otherwise H-passivated Ge(110) surface, reaction I* + H* → HI(g) (recombinative desorption) at two bonded surface atoms (Ge-I and Ge-H), 1.36 nm² surface cell by HSE06-D3(BJ)//r2SCAN+rVV10 with a ωB97M-V cluster correction (remark: not checked against measurements) -> E$_{rxn}$ to fully separated products 2.52 eV, reaction energy ΔE before by-product desorption, products adsorbed 2.04 eV, energy of desorption of the gaseous product 0.48 eV
(001) silicon with a nitrided SiO$_{2}$ dielectric, Si atom (bonded to 1 O at 1.64 Å and 3 Si at 2.35 to 2.41 Å; bonded to the added O; 1.3 Å into the Si from the interface) at a Si dangling bond (backed by three Si) with added OH (charge 0; 0.1 Å into the Si from the interface) in a stack by PBEsol ΔSCF on HSE06 geometries (remark: atoms' shifts narrowly missed their lab check; one small model of the interface; the frozen core made Si's shifts 12% too large in test molecules) -> ΔE$_{B}$(Si 2p) relative to the same atom in the defect-free system 0.59 eV, Si 2p ΔBE, initial-state part (with defect minus without, same atom) 0.47 eV, screening part of the defect-induced Si 2p core-level shift (same atom, with vs. without the defect) 0.12 eV
isolated slab with 8 metal-atom layers built from bulk ferroelectric Pca21 HfO$_{2}$ in the (101) orientation, c as the polar axis, uptake of 4 H$_{2}$O per surface plus transfer of 1 H⁺ from the positive to the negative surface, cell area 36 Å² by r2SCAN+rVV10 (remark: not checked against measurements; the bare film is only metastable; some molecules are loosely bound and turn easily; sensitive to the arrangement of H) -> ionisation energy change ΔIE from the bare film (bulk band-edge reference, two-face average) -1.06 eV
diamond cubic Si, boron on a lattice site neighboring chromium at an interstitial site, total magnetic moment 4 μB for q = +1 and 5 μB for q = 0 by DFT (r2SCAN) (remark: one charge would lose its carrier to a band; such barriers missed their lab check, and real ones can be far lower) -> height of the crossing point above the initial-state minimum in the configuration coordinate diagram, hole capture at q = 0 0.04 eV, Marcus barrier for valence-band hole capture by the 0 charge state 0.04 eV
fluorinated monoclinic HfO$_{2}$($\bar{1}$11) surface at a F coverage of 18.3 nm⁻², reaction Hf(acnac)3* + F* → Hf vacancy + HfF(acnac)3(g) (acnac = 4-iminopent-2-en-2-olate) at a top Hf atom (originally bonded to 6 F; already out on the surface, 6.3 Å from its lattice site), reconstructed surface, 1.31 nm² cell by r2SCAN+rVV10 (remark: not checked against measurements; crowded by its periodic images; includes a rearrangement of the surface; the surface has many rebuilt forms, and lower ones may exist; the surface is metastable, as it has a lower form) -> energy change on desorption of the etch product 3.98 eV
hydroxylated (0001) surface of wurtzite ZnO with 5.6 bridging OH groups per nm², Cl atom (bonded to Cl, and to O of the surface) of intact adsorbed Cl2, surface concentration Γ = 0.92 nm⁻² by r2SCAN on r2SCAN+rVV10 geometries (remark: the slab has an unscreened polarization field; partly dissociated, with a bond stretched by over 18%; at best metastable, as a reacted form is lower; a bond of the surface opens) -> Cl Bader charge (ground state) 0.04 e
clean NiAl(110) surface, ordered monolayer of the alcohol C12H26O (R-OH → RO* + ½ H2, R = dodecyl), Γ = 3.46 molecules nm⁻², 2/cell by BEEF-vdW on rev-vdW-DF2 geometries (remark: not checked against measurements) -> reaction energy per molecule relative to the uncoated surface and gas-phase molecules (negative = favorable) -1.50 eV, work function of the bare surface 4.89 eV
wurtzite GaN (space group P6$_{3}$mc), gallium-site beryllium neighboring gallium-site beryllium, charge -1, spin 1/2, about Cs symmetry, nucleus: Be with 3 N at 1.70 to 1.72 Å, part of the defect, 2.71 Å from the atom with the most spin by hybrid DFT (HSE06) -> ⁹Be Fermi contact parameter 1.29 MHz, dipolar hyperfine coupling constant T of ⁹Be (A∥ = a$_{iso}$ + 2T) -0.61 MHz, ⁹Be nuclear quadrupolar coupling constant C$_{Q}$ 2.13 MHz, quadrupolar asymmetry parameter η$_{Q}$ 0.04, atomic spin population (Voronoi partitioning) 0.011 electrons, s-orbital spin population in the atom's PAW sphere -0.001 electrons